Computed values

crystal  symmetry  system  theory  remark  result
gaseous Mo(NtBu)2  -  name: bis(tert-butylimido)molybdenum  ωB97M-V//ωB97X-D3(BJ)  -  Mo 4d character of the excess-electron orbital in the relaxed anion 38 %; N 2p character of the excess-electron orbital in the relaxed anion 26 %; Mo 5s character of the excess-electron orbital in the relaxed anion 25 %; excess-electron orbital weight outside the occupied free-atom shells (relaxed anion) 7 %; RMS orbital radius of the additional electron in the relaxed negative ion 1.9 angstrom
freestanding (001)-oriented Hf$_{0.5}$Zr$_{0.5}$O$_2$ thin film 3 cation layers thick, cut from the ferroelectric orthorhombic Pca2_1 phase  -  polar axis c, Hf and Zr in alternate planes, with 2 H2O taken up on each face and 1 × (H⁺ taken off on the positive face and H⁺ added on the negative face) per 26 Å² cell  PBEsol on r2SCAN+rVV10 geometries  not checked against measurements; sensitive to the arrangement of H  vacuum-level shift on going from the negatively to the positively polarised face 0.43 eV
hexagonal lanthanum oxide  #164  H$_\text{i}$–Va$_\text{O}$ pair, charge -2, spin 3/2, on the O site with 4 La at a mean 2.39 Å, about C3v symmetry, nucleus: O with 4 La at 2.34 to 2.44 Å, 4.62 Å from the atom with the most spin, mean of 3 alike  DD-PBE0 on HSE06 geometries  the ground state is unsure  isotropic hyperfine interaction with the oxygen-17 nucleus -0.55 MHz; ¹⁷O anisotropic HFCC A$_{aniso}$ (A∥ = A$_{iso}$ + 2A_aniso) -0.59 MHz; electric quadrupole interaction constant eQV_zz/h of O-17 -0.63 MHz; spin-up minus spin-down electron count in the atom's Voronoi cell 0.030 electrons
CH2C(N)CO adsorbed on Cu(111)  -  -  rev-vdW-DF2  -  q$_{Bader}$(ads) -0.88 e; ΔΦ upon adsorption (1 adsorbate per 0.9 nm²) 0.08 eV; highest-frequency harmonic mode of the adsorbate 3165 1/cm
C at 8 atoms per nm² sandwiched by CsCl-type RhAl(110) on either side  -  listed from the bottom up, close-packed rows parallel  r2SCAN  this method missed its lab check; an idealized interface  W$_{sep}$ at the weakest cut 2.56 J m-2
amorphous InGaZnO$_4$  -  O atom (bonded to 1 In, 1 Ga and 1 Zn; 2.82 Å from the defect) at interstitial H (charge -1; as a hydroxyl; nearest metals Ga at 2.4 Å, Ga at 2.4 Å, Zn at 2.6 Å, Zn at 3.1 Å and Zn at 3.1 Å)  r2SCAN  not checked against measurements; a learned potential made the glass; metals trap two of the electrons, and in HSE06 such forms are almost never as stable as charge +1; includes a lasting rearrangement of the glass; without the cell's charged background, about 0.2 eV higher per unit of positive charge; with the core hole its sign may differ  initial-state O 1s binding energy relative to the average for oxygen in the defect-free film -0.32 eV; change in the atom's initial-state O 1s binding energy on introducing the defect -0.24 eV
hydroxylated anatase TiO$_2$(001) bearing 4.7 terminal OH groups per nm²  -  etch step *Ti + *OH + HF(g) + HF(g) → *Ti-F + HF(g) + H2O(g) (HF turning OH into H2O, with a second HF as the proton's relay), 1.28 nm² cell  transition-state theory on rev-vdW-DF2//r2SCAN+rVV10  not checked against measurements; the products lie above the transition state  log10 of the rate constant (s⁻¹) from the adsorbed state at 25 °C 5.3; log10 of the rate constant (s⁻¹) from the adsorbed state at 250 °C 8.0; log10 of the rate constant (s⁻¹) from the adsorbed state at 600 °C 9.4
Rb  Im-3m  r2SCAN structure  HSE06  -  ballistic conductance per unit area across the (001) plane 0.285 ×10¹⁵ S/m²; ballistic conductance per unit area across the (110) plane 0.283 ×10¹⁵ S/m²; ballistic conductance per unit area across the (111) plane 0.285 ×10¹⁵ S/m²